MoN (Pnma), dissolved Cd, rich limits set by the pure elements or spontaneous vacancies, ignoring other compounds by RPBE on r2SCAN geometries (remark: the same calculation in r2SCAN missed its lab check; the perfect host can distort, which makes this less sure; this route is in doubt) => Q (V_Mo mechanism, equilibrium, Mo-rich, from the most stable site) 2.85 eV, activation energy for Mo-vacancy-mediated diffusion at equilibrium under N-rich conditions, referenced to the most stable site 2.41 eV